| Formula | Symmetry | Theory | Largest local spin magnetic moment μ_spin [Bohr magnetons] |
|---|---|---|---|
| rhombohedral BaReF₆ | #166 | GGA-PBEsol | 1.692 |
| rhombohedral Ti₃CrN₄ | #166 | HSEsol | 2.392 |